Relaxed structures from a DFT study of the reaction SiCl4 → SiCl3* + Cl* (dissociative adsorption) on bare α-Al2O3(0001)

They can include metastable forms, forms that only their symmetry keeps from distorting, and reference structures, such as a clean host or a free molecule. Many lattices were held, and may come from another functional. Learned potentials proposed many of the starting structures, and made any amorphous part.

A slab (56 Al, 4 Cl, 84 O and 1 Si atoms), relaxed in r2SCAN+rVV10 with the first 35 atoms held:
145
Lattice="12.5758 0 0 -6.2879 10.891 0 0 0 25" pbc="T T F"
Al 0.001 0 6
Al 8.085 1.556 6
Al 3.594 3.112 6
Al -0.897 4.668 6
Al 7.187 6.224 6
Al 2.696 7.78 6
Al -1.796 9.335 6
O 11.002 0.59 6.137
O 1.299 1.069 6.137
O 3.871 1.453 6.137
O 6.511 2.146 6.137
O 9.383 2.625 6.137
O -0.621 3.009 6.137
O 2.019 3.702 6.137
O 4.892 4.181 6.137
O 7.464 4.565 6.137
O -2.472 5.258 6.137
O 0.401 5.737 6.137
O 2.972 6.121 6.137
O 5.612 6.814 6.137
O -4.091 7.293 6.137
O -1.519 7.677 6.137
O 1.121 8.369 6.137
O 3.994 8.848 6.137
O 6.565 9.233 6.137
O -3.37 9.925 6.137
O -0.498 10.404 6.137
O 2.074 10.789 6.137
Al 5.391 1.038 7.002
Al 0.899 2.594 7.002
Al 8.984 4.149 7.002
Al 4.492 5.705 7.002
Al 0.001 7.261 7.002
Al -4.491 8.817 7.002
Al 3.594 10.373 7.002
Al 2.696 0.519 7.282
Al 10.78 2.075 7.28
Al 6.289 3.631 7.28
Al 1.797 5.187 7.28
Al -2.694 6.742 7.282
Al 5.39 8.298 7.282
Al 0.899 9.854 7.28
O 4.276 0.062 8.281
O 6.789 0.56 8.276
O 9.596 0.931 8.274
O -0.213 1.619 8.278
O 2.299 2.117 8.278
O 5.102 2.489 8.278
O 7.87 3.177 8.275
O 10.385 3.673 8.276
O 0.612 4.046 8.278
O 3.378 4.73 8.279
O 5.891 5.229 8.279
O 8.696 5.602 8.28
O -1.11 6.289 8.277
O 1.402 6.785 8.279
O 4.205 7.155 8.279
O 6.973 7.841 8.285
O -3.091 8.34 8.284
O -0.287 8.712 8.28
O 2.481 9.397 8.278
O 4.996 9.894 8.28
O -4.778 10.267 8.283
Al 0 0.002 9.176
Al 8.087 1.557 9.162
Al 3.593 3.111 9.173
Al -0.899 4.67 9.17
Al 7.185 6.22 9.178
Al 2.698 7.78 9.174
Al -1.795 9.335 9.177
Al 5.389 1.037 9.58
Al 0.899 2.594 9.574
Al 8.984 4.152 9.587
Al 4.492 5.705 9.576
Al 0.001 7.262 9.576
Al -4.491 8.814 9.58
Al 3.595 10.371 9.582
O 8.369 0.105 10.463
O 11.18 0.477 10.469
O 1.113 0.978 10.478
O 3.878 1.661 10.47
O 6.685 2.035 10.465
O 9.198 2.524 10.455
O -0.607 3.217 10.468
O 2.191 3.587 10.474
O 4.706 4.088 10.474
O 7.469 4.776 10.468
O -2.29 5.152 10.463
O 0.217 5.647 10.474
O 2.986 6.327 10.476
O 5.782 6.696 10.483
O 8.3 7.197 10.486
O -1.505 7.883 10.48
O 1.294 8.256 10.474
O 3.809 8.749 10.47
O 6.577 9.438 10.483
O -3.198 9.81 10.482
O -0.684 10.309 10.473
Al 2.697 0.52 11.476
Al 10.775 2.079 11.457
Al 6.293 3.629 11.465
Al 1.797 5.188 11.473
Al -2.695 6.731 11.478
Al 5.387 8.299 11.479
Al 0.902 9.857 11.465
Al 8.087 1.559 11.726
Al 3.595 3.109 11.748
Al -0.903 4.67 11.744
Al 12.57 0.001 11.756
Al 7.192 6.212 11.76
Al 2.698 7.785 11.751
Al -1.794 9.335 11.757
O 6.976 0.449 12.609
O 9.602 1.152 12.605
O -0.407 1.527 12.617
O 2.475 2.003 12.618
O 5.114 2.693 12.607
O 7.684 3.074 12.607
O -2.023 3.562 12.593
O 0.619 4.256 12.612
O 3.193 4.633 12.615
O 6.068 5.107 12.624
O 8.709 5.785 12.63
O -1.299 6.189 12.622
O 1.579 6.673 12.616
O 4.213 7.369 12.625
O 6.785 7.742 12.622
O -2.914 8.222 12.621
O -0.271 8.925 12.62
O 2.299 9.309 12.611
O 5.158 9.789 12.625
O -4.769 10.478 12.619
O -2.189 10.862 12.624
Al 0.897 2.595 12.722
Al 4.492 5.706 12.721
Al 0.001 7.262 12.725
Al -4.491 8.815 12.723
Al 5.401 1.037 12.781
Al 3.586 10.387 12.811
Al 8.982 4.128 12.869
Cl 6.249 1.983 15.531
Cl 9.344 3.25 15.457
Cl 2.594 10.804 15.553
Si 8.162 1.722 16.122
Cl 8.23 1.788 18.138

A slab (56 Al, 4 Cl, 84 O and 1 Si atoms), relaxed in r2SCAN+rVV10 with the first 35 atoms held:
145
Lattice="12.5758 0 0 -6.2879 10.891 0 0 0 25" pbc="T T F"
Al 0.001 0 6
Al 8.085 1.556 6
Al 3.594 3.112 6
Al -0.897 4.668 6
Al 7.187 6.224 6
Al 2.696 7.78 6
Al -1.796 9.335 6
O 11.002 0.59 6.137
O 1.299 1.069 6.137
O 3.871 1.453 6.137
O 6.511 2.146 6.137
O 9.383 2.625 6.137
O -0.621 3.009 6.137
O 2.019 3.702 6.137
O 4.892 4.181 6.137
O 7.464 4.565 6.137
O -2.472 5.258 6.137
O 0.401 5.737 6.137
O 2.972 6.121 6.137
O 5.612 6.814 6.137
O -4.091 7.293 6.137
O -1.519 7.677 6.137
O 1.121 8.369 6.137
O 3.994 8.848 6.137
O 6.565 9.233 6.137
O -3.37 9.925 6.137
O -0.498 10.404 6.137
O 2.074 10.789 6.137
Al 5.391 1.038 7.002
Al 0.899 2.594 7.002
Al 8.984 4.149 7.002
Al 4.492 5.705 7.002
Al 0.001 7.261 7.002
Al -4.491 8.817 7.002
Al 3.594 10.373 7.002
Al 2.695 0.519 7.281
Al 10.78 2.074 7.281
Al 6.289 3.631 7.281
Al 1.798 5.187 7.28
Al -2.694 6.742 7.281
Al 5.39 8.299 7.282
Al 0.9 9.854 7.281
O 4.276 0.063 8.281
O 6.787 0.562 8.276
O 9.596 0.934 8.277
O -0.21 1.622 8.277
O 2.301 2.117 8.281
O 5.102 2.489 8.28
O 7.87 3.174 8.28
O 10.385 3.673 8.28
O 0.613 4.046 8.28
O 3.379 4.729 8.281
O 5.894 5.227 8.281
O 8.696 5.6 8.28
O -1.111 6.287 8.279
O 1.402 6.784 8.28
O 4.206 7.152 8.276
O 6.972 7.842 8.281
O -3.091 8.34 8.28
O -0.287 8.713 8.28
O 2.48 9.398 8.277
O 4.995 9.895 8.278
O -4.779 10.269 8.281
Al 12.572 0.003 9.174
Al 8.086 1.551 9.171
Al 3.595 3.112 9.177
Al -0.896 4.669 9.173
Al 7.187 6.223 9.176
Al 2.7 7.781 9.173
Al -1.797 9.336 9.176
Al 5.391 1.037 9.574
Al 0.901 2.593 9.574
Al 8.984 4.148 9.576
Al 4.492 5.705 9.577
Al 0.003 7.263 9.576
Al -4.494 8.818 9.577
Al 3.594 10.371 9.595
O 8.364 0.113 10.457
O 11.186 0.484 10.46
O 1.114 0.981 10.48
O 3.886 1.659 10.48
O 6.68 2.032 10.477
O 9.198 2.53 10.474
O -0.604 3.215 10.475
O 2.192 3.586 10.479
O 4.707 4.088 10.478
O 7.478 4.771 10.478
O -2.298 5.145 10.471
O 0.216 5.645 10.475
O 2.986 6.325 10.477
O 5.784 6.698 10.479
O 8.298 7.2 10.475
O -1.506 7.884 10.475
O 1.295 8.256 10.474
O 3.809 8.739 10.457
O 6.575 9.441 10.476
O -3.199 9.81 10.476
O -0.684 10.314 10.478
Al 2.691 0.516 11.476
Al 10.776 2.062 11.468
Al 6.291 3.628 11.475
Al 1.8 5.191 11.475
Al -2.694 6.743 11.472
Al 5.38 8.308 11.473
Al 0.914 9.856 11.471
Al 8.094 1.545 11.747
Al -0.895 4.669 11.747
Al 2.701 7.794 11.75
Al 3.595 3.112 11.757
Al 7.184 6.227 11.754
Al -1.792 9.334 11.754
Al 6.272 10.888 11.753
O 6.97 0.444 12.614
O 9.605 1.128 12.62
O -0.408 1.522 12.625
O 2.477 2.002 12.62
O 5.116 2.698 12.622
O 7.688 3.071 12.618
O -2.018 3.558 12.6
O 0.621 4.256 12.619
O 3.193 4.636 12.62
O 6.07 5.113 12.619
O 8.707 5.811 12.617
O -1.297 6.191 12.617
O 1.582 6.677 12.616
O 4.214 7.37 12.625
O 6.781 7.751 12.618
O -2.915 8.226 12.616
O -0.27 8.923 12.617
O 2.308 9.317 12.605
O 5.148 9.787 12.607
O -4.777 10.478 12.618
O -2.201 10.855 12.619
Al 5.39 1.034 12.701
Al 0.898 2.592 12.705
Al 8.982 4.149 12.723
Al 4.492 5.708 12.726
Al 0.003 7.262 12.732
Al -4.492 8.819 12.731
Al 3.591 10.374 12.959
Cl 3.674 10.295 15.436
Cl 10.389 2.706 15.586
Cl 7.334 1.432 15.795
Si 9.268 1.188 16.252
Cl 9.502 0.946 18.241

A slab (56 Al, 4 Cl, 84 O and 1 Si atoms), relaxed in r2SCAN+rVV10 with the first 35 atoms held:
145
Lattice="12.5758 0 0 -6.2879 10.891 0 0 0 25" pbc="T T F"
Al 0.001 0 6
Al 8.085 1.556 6
Al 3.594 3.112 6
Al -0.897 4.668 6
Al 7.187 6.224 6
Al 2.696 7.78 6
Al -1.796 9.335 6
O 11.002 0.59 6.137
O 1.299 1.069 6.137
O 3.871 1.453 6.137
O 6.511 2.146 6.137
O 9.383 2.625 6.137
O -0.621 3.009 6.137
O 2.019 3.702 6.137
O 4.892 4.181 6.137
O 7.464 4.565 6.137
O -2.472 5.258 6.137
O 0.401 5.737 6.137
O 2.972 6.121 6.137
O 5.612 6.814 6.137
O -4.091 7.293 6.137
O -1.519 7.677 6.137
O 1.121 8.369 6.137
O 3.994 8.848 6.137
O 6.565 9.233 6.137
O -3.37 9.925 6.137
O -0.498 10.404 6.137
O 2.074 10.789 6.137
Al 5.391 1.038 7.002
Al 0.899 2.594 7.002
Al 8.984 4.149 7.002
Al 4.492 5.705 7.002
Al 0.001 7.261 7.002
Al -4.491 8.817 7.002
Al 3.594 10.373 7.002
Al 2.696 0.517 7.279
Al 10.781 2.074 7.276
Al 6.287 3.633 7.281
Al 1.801 5.189 7.277
Al -2.697 6.744 7.282
Al 5.389 8.299 7.285
Al 0.898 9.85 7.282
O 4.276 0.06 8.284
O 6.79 0.551 8.283
O 9.591 0.93 8.276
O -0.209 1.622 8.271
O 2.308 2.118 8.277
O 5.104 2.483 8.278
O 7.877 3.171 8.287
O 10.381 3.668 8.287
O 0.622 4.053 8.263
O 3.381 4.728 8.277
O 5.89 5.224 8.276
O 8.693 5.599 8.28
O -1.113 6.296 8.272
O 1.398 6.788 8.277
O 4.203 7.15 8.27
O 6.97 7.842 8.281
O -3.094 8.339 8.283
O -0.293 8.715 8.283
O 2.472 9.408 8.288
O 4.992 9.899 8.28
O -4.777 10.269 8.278
Al 8.086 1.544 9.138
Al 0.005 0.002 9.167
Al 3.606 3.117 9.178
Al -0.887 4.69 9.152
Al 7.178 6.22 9.178
Al 2.697 7.777 9.17
Al -1.803 9.331 9.183
Al 5.372 1.024 9.582
Al 0.937 2.597 9.556
Al 8.979 4.161 9.598
Al 4.485 5.707 9.584
Al -0.001 7.274 9.587
Al -4.504 8.812 9.585
Al 3.588 10.353 9.62
O 6.673 2.039 10.444
O -0.571 3.255 10.402
O 3.799 8.719 10.436
O 8.394 0.133 10.538
O 11.156 0.509 10.45
O 1.094 0.984 10.47
O 3.869 1.656 10.479
O 9.211 2.465 10.49
O 2.2 3.592 10.469
O 4.705 4.081 10.474
O 7.46 4.767 10.462
O -2.286 5.15 10.453
O 0.21 5.653 10.473
O 2.97 6.32 10.468
O 5.78 6.695 10.475
O 8.291 7.191 10.476
O -1.518 7.883 10.485
O 1.287 8.266 10.475
O 6.553 9.45 10.466
O -3.21 9.812 10.479
O -0.684 10.311 10.494
Al 10.879 2.152 11.255
Al 2.661 0.513 11.474
Al 6.283 3.642 11.47
Al 1.791 5.185 11.472
Al -2.715 6.73 11.483
Al 5.358 8.308 11.466
Al 0.924 9.84 11.522
Al 7.981 1.56 11.674
Al -0.921 4.68 11.739
Al 2.685 7.789 11.739
Al 3.58 3.105 11.758
Al 7.184 6.215 11.76
Al -1.808 9.328 11.761
Al 6.209 10.875 11.759
O 10.51 3.487 12.497
O 6.96 0.459 12.628
O -0.487 1.543 12.557
O 2.44 2.001 12.619
O 5.113 2.683 12.611
O 7.718 3.048 12.577
O 0.592 4.23 12.6
O 3.188 4.631 12.621
O 6.061 5.104 12.628
O 8.705 5.764 12.607
O -1.314 6.179 12.637
O 1.563 6.664 12.607
O 4.199 7.361 12.612
O 6.769 7.748 12.611
O -2.945 8.224 12.621
O -0.289 8.916 12.637
O 2.313 9.307 12.603
O 5.076 9.794 12.566
O -4.822 10.485 12.617
O -2.226 10.851 12.629
Al 5.366 1.021 12.78
Al 0.855 2.569 12.771
Al 4.484 5.706 12.784
Al -0.009 7.254 12.778
Al -4.519 8.827 12.775
Al 8.989 4.124 12.981
Al 3.632 9.966 13.502
O 9.533 0.87 13.714
Si 9.584 1.532 15.161
Cl 9.147 3.66 15.229
Cl 3.847 9.187 15.481
Cl 11.42 1.547 16.013
Cl 8.14 0.92 16.435

A slab (56 Al, 4 Cl, 84 O and 1 Si atoms), relaxed in r2SCAN+rVV10 with the first 35 atoms held:
145
Lattice="12.5758 0 0 -6.2879 10.891 0 0 0 25" pbc="T T F"
Al 0.001 0 6
Al 8.085 1.556 6
Al 3.594 3.112 6
Al -0.897 4.668 6
Al 7.187 6.224 6
Al 2.696 7.78 6
Al -1.796 9.335 6
O 11.002 0.59 6.137
O 1.299 1.069 6.137
O 3.871 1.453 6.137
O 6.511 2.146 6.137
O 9.383 2.625 6.137
O -0.621 3.009 6.137
O 2.019 3.702 6.137
O 4.892 4.181 6.137
O 7.464 4.565 6.137
O -2.472 5.258 6.137
O 0.401 5.737 6.137
O 2.972 6.121 6.137
O 5.612 6.814 6.137
O -4.091 7.293 6.137
O -1.519 7.677 6.137
O 1.121 8.369 6.137
O 3.994 8.848 6.137
O 6.565 9.233 6.137
O -3.37 9.925 6.137
O -0.498 10.404 6.137
O 2.074 10.789 6.137
Al 5.391 1.038 7.002
Al 0.899 2.594 7.002
Al 8.984 4.149 7.002
Al 4.492 5.705 7.002
Al 0.001 7.261 7.002
Al -4.491 8.817 7.002
Al 3.594 10.373 7.002
Al 2.696 0.519 7.281
Al 10.779 2.076 7.281
Al 6.29 3.631 7.281
Al 1.797 5.187 7.281
Al -2.695 6.741 7.282
Al 5.391 8.298 7.282
Al 0.899 9.854 7.281
O 4.278 0.063 8.281
O 6.793 0.561 8.28
O 9.596 0.928 8.276
O -0.213 1.618 8.28
O 2.3 2.117 8.281
O 5.103 2.488 8.28
O 7.869 3.175 8.277
O 10.385 3.672 8.277
O 0.612 4.045 8.28
O 3.377 4.731 8.281
O 5.888 5.23 8.277
O 8.697 5.601 8.278
O -1.11 6.29 8.276
O 1.402 6.785 8.28
O 4.204 7.157 8.281
O 6.972 7.842 8.281
O -3.09 8.34 8.28
O -0.286 8.714 8.281
O 2.481 9.397 8.28
O 4.995 9.895 8.281
O -4.777 10.268 8.28
Al 0.001 -0.001 9.175
Al 8.091 1.558 9.171
Al 3.595 3.113 9.176
Al -0.901 4.671 9.173
Al 7.186 6.219 9.173
Al 2.695 7.779 9.176
Al -1.796 9.335 9.176
Al 5.394 1.038 9.574
Al 0.898 2.595 9.574
Al 8.983 4.15 9.596
Al 4.492 5.706 9.578
Al 0 7.261 9.577
Al -4.49 8.813 9.577
Al 3.594 10.372 9.574
O 8.378 0.101 10.478
O 11.173 0.474 10.478
O 1.114 0.978 10.477
O 3.888 1.66 10.478
O 6.684 2.032 10.474
O 9.198 2.516 10.456
O -0.608 3.215 10.475
O 2.19 3.586 10.479
O 4.706 4.089 10.476
O 7.463 4.78 10.459
O -2.286 5.151 10.459
O 0.216 5.647 10.477
O 2.983 6.33 10.476
O 5.783 6.7 10.477
O 8.3 7.198 10.476
O -1.506 7.883 10.478
O 1.294 8.256 10.476
O 3.808 8.758 10.48
O 6.579 9.44 10.476
O -3.198 9.809 10.476
O -0.684 10.313 10.477
Al 2.697 0.518 11.474
Al 10.77 2.085 11.468
Al 6.303 3.637 11.474
Al 1.793 5.189 11.474
Al -2.698 6.728 11.473
Al 5.394 8.294 11.475
Al 0.9 9.855 11.472
Al 8.09 1.57 11.746
Al 0 0.001 11.753
Al 3.6 3.116 11.754
Al -0.913 4.667 11.751
Al 7.196 6.213 11.751
Al 2.695 7.779 11.756
Al -1.797 9.329 11.755
O 6.969 0.452 12.61
O 9.604 1.146 12.625
O -0.402 1.528 12.612
O 2.48 2.004 12.616
O 5.121 2.703 12.618
O 7.7 3.091 12.606
O -2.035 3.561 12.606
O 0.614 4.258 12.616
O 3.192 4.638 12.618
O 6.072 5.114 12.625
O 8.711 5.792 12.61
O -1.303 6.188 12.625
O 1.576 6.672 12.62
O 4.215 7.367 12.62
O 6.788 7.74 12.617
O -2.915 8.22 12.62
O -0.276 8.922 12.621
O 2.292 9.303 12.621
O 5.173 9.782 12.62
O -4.768 10.477 12.619
O -2.198 10.855 12.618
Al 5.388 1.039 12.705
Al 0.902 2.598 12.704
Al 4.494 5.706 12.737
Al -0.002 7.259 12.733
Al -4.491 8.815 12.732
Al 3.594 10.372 12.709
Al 8.984 4.15 12.959
Cl 8.976 4.269 15.416
Cl 7.886 1.125 15.619
Cl 11.131 1.735 15.642
Si 9.327 2.376 16.22
Cl 9.258 2.665 18.215

A slab (56 Al, 4 Cl, 84 O and 1 Si atoms), relaxed in r2SCAN+rVV10 with the first 35 atoms held:
145
Lattice="12.5758 0 0 -6.2879 10.891 0 0 0 25" pbc="T T F"
Al 0.001 0 6
Al 8.085 1.556 6
Al 3.594 3.112 6
Al -0.897 4.668 6
Al 7.187 6.224 6
Al 2.696 7.78 6
Al -1.796 9.335 6
O 11.002 0.59 6.137
O 1.299 1.069 6.137
O 3.871 1.453 6.137
O 6.511 2.146 6.137
O 9.383 2.625 6.137
O -0.621 3.009 6.137
O 2.019 3.702 6.137
O 4.892 4.181 6.137
O 7.464 4.565 6.137
O -2.472 5.258 6.137
O 0.401 5.737 6.137
O 2.972 6.121 6.137
O 5.612 6.814 6.137
O -4.091 7.293 6.137
O -1.519 7.677 6.137
O 1.121 8.369 6.137
O 3.994 8.848 6.137
O 6.565 9.233 6.137
O -3.37 9.925 6.137
O -0.498 10.404 6.137
O 2.074 10.789 6.137
Al 5.391 1.038 7.002
Al 0.899 2.594 7.002
Al 8.984 4.149 7.002
Al 4.492 5.705 7.002
Al 0.001 7.261 7.002
Al -4.491 8.817 7.002
Al 3.594 10.373 7.002
Al 2.696 0.519 7.282
Al 10.779 2.076 7.281
Al 6.29 3.631 7.282
Al 1.797 5.187 7.282
Al -2.695 6.741 7.282
Al 5.39 8.297 7.282
Al 0.899 9.854 7.281
O 4.277 0.063 8.281
O 6.792 0.561 8.28
O 9.596 0.929 8.275
O -0.214 1.618 8.28
O 2.3 2.117 8.281
O 5.103 2.488 8.28
O 7.869 3.175 8.277
O 10.385 3.672 8.277
O 0.612 4.045 8.28
O 3.377 4.731 8.282
O 5.888 5.23 8.277
O 8.696 5.601 8.278
O -1.11 6.29 8.277
O 1.402 6.785 8.281
O 4.204 7.157 8.281
O 6.971 7.842 8.281
O -3.09 8.34 8.28
O -0.286 8.714 8.281
O 2.481 9.397 8.28
O 4.995 9.895 8.281
O -4.778 10.268 8.281
Al 0.001 0 9.175
Al 8.09 1.558 9.171
Al 3.595 3.113 9.177
Al -0.902 4.671 9.172
Al 7.186 6.219 9.173
Al 2.695 7.78 9.176
Al -1.796 9.335 9.176
Al 5.393 1.039 9.574
Al 0.897 2.595 9.573
Al 8.983 4.15 9.596
Al 4.491 5.706 9.578
Al 0 7.261 9.577
Al -4.491 8.813 9.576
Al 3.594 10.372 9.575
O 8.377 0.101 10.477
O 11.173 0.474 10.477
O 1.113 0.978 10.476
O 3.887 1.66 10.478
O 6.683 2.033 10.475
O 9.198 2.516 10.455
O -0.608 3.216 10.474
O 2.189 3.586 10.479
O 4.706 4.09 10.477
O 7.462 4.78 10.459
O -2.286 5.151 10.458
O 0.216 5.647 10.478
O 2.983 6.329 10.477
O 5.781 6.7 10.478
O 8.3 7.198 10.476
O -1.505 7.883 10.479
O 1.294 8.256 10.477
O 3.808 8.757 10.479
O 6.578 9.439 10.477
O -3.199 9.808 10.476
O -0.684 10.313 10.476
Al 2.696 0.518 11.474
Al 10.769 2.086 11.466
Al 6.304 3.637 11.475
Al 1.793 5.189 11.474
Al -2.699 6.728 11.473
Al 5.392 8.294 11.475
Al 0.9 9.856 11.472
Al 8.09 1.57 11.745
Al -0.914 4.666 11.75
Al -0.001 0.002 11.752
Al 3.6 3.116 11.755
Al 7.195 6.212 11.751
Al 2.694 7.78 11.756
Al -1.797 9.329 11.755
O 6.968 0.452 12.609
O 9.604 1.146 12.622
O -0.402 1.529 12.61
O 2.479 2.004 12.617
O 5.121 2.703 12.617
O 7.701 3.091 12.606
O -2.037 3.56 12.604
O 0.614 4.258 12.616
O 3.191 4.638 12.618
O 6.072 5.114 12.626
O 8.71 5.791 12.609
O -1.304 6.187 12.625
O 1.576 6.672 12.621
O 4.215 7.367 12.621
O 6.787 7.74 12.616
O -2.916 8.219 12.619
O -0.275 8.922 12.62
O 2.292 9.304 12.621
O 5.172 9.783 12.62
O -4.77 10.478 12.619
O -2.199 10.855 12.615
Al 5.388 1.039 12.705
Al 0.902 2.598 12.702
Al 4.494 5.706 12.732
Al -0.003 7.259 12.729
Al -4.492 8.815 12.725
Al 3.593 10.373 12.716
Al 8.984 4.15 12.962
Cl 8.996 4.279 15.416
Cl 7.931 1.128 15.632
Cl 11.174 1.757 15.612
Si 9.375 2.387 16.214
Cl 9.331 2.675 18.209

A slab (56 Al, 4 Cl, 84 O and 1 Si atoms), relaxed in r2SCAN+rVV10 with the first 35 atoms held:
145
Lattice="12.5758 0 0 -6.2879 10.891 0 0 0 25" pbc="T T F"
Al 0.001 0 6
Al 8.085 1.556 6
Al 3.594 3.112 6
Al -0.897 4.668 6
Al 7.187 6.224 6
Al 2.696 7.78 6
Al -1.796 9.335 6
O 11.002 0.59 6.137
O 1.299 1.069 6.137
O 3.871 1.453 6.137
O 6.511 2.146 6.137
O 9.383 2.625 6.137
O -0.621 3.009 6.137
O 2.019 3.702 6.137
O 4.892 4.181 6.137
O 7.464 4.565 6.137
O -2.472 5.258 6.137
O 0.401 5.737 6.137
O 2.972 6.121 6.137
O 5.612 6.814 6.137
O -4.091 7.293 6.137
O -1.519 7.677 6.137
O 1.121 8.369 6.137
O 3.994 8.848 6.137
O 6.565 9.233 6.137
O -3.37 9.925 6.137
O -0.498 10.404 6.137
O 2.074 10.788 6.137
Al 5.39 1.038 7.002
Al 0.899 2.594 7.002
Al 8.984 4.149 7.002
Al 4.492 5.705 7.002
Al 0.001 7.261 7.002
Al -4.49 8.817 7.002
Al 3.594 10.373 7.002
Al 2.696 0.519 7.281
Al 10.779 2.076 7.282
Al 6.29 3.631 7.281
Al 1.797 5.187 7.282
Al -2.694 6.741 7.282
Al 5.391 8.298 7.282
Al 0.899 9.854 7.281
O 4.278 0.063 8.281
O 6.792 0.561 8.28
O 9.596 0.929 8.276
O -0.213 1.618 8.28
O 2.3 2.117 8.281
O 5.103 2.488 8.28
O 7.869 3.175 8.277
O 10.385 3.672 8.277
O 0.612 4.045 8.28
O 3.377 4.731 8.281
O 5.888 5.23 8.276
O 8.697 5.601 8.278
O -1.109 6.29 8.276
O 1.402 6.785 8.28
O 4.204 7.157 8.281
O 6.972 7.842 8.281
O -3.09 8.341 8.28
O -0.286 8.714 8.281
O 2.481 9.397 8.28
O 4.995 9.895 8.281
O -4.777 10.268 8.28
Al 0.001 -0.001 9.175
Al 8.09 1.559 9.171
Al 3.595 3.113 9.176
Al -0.901 4.671 9.173
Al 7.186 6.219 9.173
Al 2.695 7.779 9.176
Al -1.795 9.335 9.177
Al 5.394 1.038 9.574
Al 0.898 2.595 9.574
Al 8.983 4.15 9.596
Al 4.492 5.706 9.578
Al 0.001 7.261 9.577
Al -4.49 8.814 9.576
Al 3.594 10.372 9.575
O 8.378 0.101 10.477
O 11.173 0.474 10.478
O 1.114 0.978 10.476
O 3.888 1.66 10.479
O 6.683 2.032 10.475
O 9.198 2.517 10.456
O -0.608 3.216 10.475
O 2.19 3.586 10.478
O 4.706 4.09 10.476
O 7.463 4.78 10.459
O -2.286 5.15 10.459
O 0.216 5.647 10.477
O 2.984 6.33 10.476
O 5.783 6.7 10.477
O 8.3 7.199 10.476
O -1.505 7.884 10.479
O 1.294 8.256 10.476
O 3.808 8.758 10.479
O 6.579 9.44 10.476
O -3.198 9.809 10.477
O -0.683 10.314 10.477
Al 2.697 0.518 11.474
Al 10.77 2.085 11.469
Al 6.304 3.637 11.474
Al 1.793 5.189 11.474
Al -2.698 6.729 11.473
Al 5.393 8.294 11.475
Al 0.901 9.856 11.473
Al 8.091 1.57 11.746
Al 0 0.002 11.753
Al 3.6 3.116 11.755
Al -0.913 4.667 11.751
Al 7.195 6.213 11.751
Al 2.695 7.78 11.756
Al -1.797 9.33 11.756
O 6.969 0.452 12.61
O 9.605 1.147 12.624
O -0.402 1.528 12.612
O 2.479 2.004 12.616
O 5.121 2.704 12.618
O 7.7 3.091 12.606
O -2.036 3.561 12.606
O 0.614 4.258 12.615
O 3.191 4.638 12.618
O 6.072 5.114 12.625
O 8.711 5.792 12.608
O -1.303 6.189 12.624
O 1.576 6.672 12.619
O 4.216 7.367 12.62
O 6.788 7.74 12.616
O -2.915 8.22 12.619
O -0.275 8.922 12.62
O 2.293 9.304 12.621
O 5.173 9.782 12.62
O -4.768 10.477 12.617
O -2.198 10.856 12.618
Al 5.389 1.04 12.702
Al 0.901 2.598 12.705
Al 4.494 5.706 12.734
Al -0.002 7.26 12.728
Al -4.491 8.815 12.725
Al 3.595 10.373 12.714
Al 8.983 4.151 12.959
Cl 8.965 4.299 15.418
Cl 7.912 1.143 15.629
Cl 11.149 1.795 15.675
Si 9.332 2.416 16.235
Cl 9.245 2.711 18.228
